First-principles data

α-cristobalite SiO2(101) surface with 4.9 single silanol groups per nm², band of the bend of OH bonded to Si and Zn (one mode per cell) at the reacting site after the step Zn-O-H* + Hf(NMe2)4 → Zn-O-Hf(NMe2)3* + HNMe2 (earlier: ZnMe2 binds at O-H and loses Me as CH4, then H2O replaces the grafted group's Me with OH, releasing CH4), cell area 1.6 nm²
functional: r2SCAN+rVV10
remark: not checked against measurements; the product may have lower forms
infrared intensity (per cell, field normal to the surface): 29 km/mol

clean Si(111)(2×2) with adatoms, band of the symmetric As-H stretch of AsH2 bonded to Si (one mode per cell) at the reacting site after the step AsH3(g) → AsH2* + H* (at an adatom and the nearest rest atom (bare Si and bare Si)), cell area 1.5 nm²
functional: GGA-PBEsol
remark: not checked against measurements; the product may have lower forms; rough, from few k-points
infrared intensity (per cell, summed over both in-plane directions): 33 km/mol